Calculated properties

Task: estimate the DFT-PBEsol result for CdNi$_{8}$ in #139.
Answer: E$_{form}$ 0.07 eV/atom

Task: estimate the DFT-PBEsol result for ordered Ba$_{0.5}$Sr$_{0.5}$Co$_{2}$C$_{2}$ in #97.
Answer: E$_{form}$ 0.17 eV/atom

Task: estimate the rev-vdW-DF2 result for RbPb2F5 in I4/mmm.
Answer: E$_{form}$ -2.52 eV/atom

Task: estimate the r2SCAN+rVV10 result for SnMnS$_{4}$ in #10 (in the ferromagnetic phase).
Answer: E$_{form}$ -0.67 eV/atom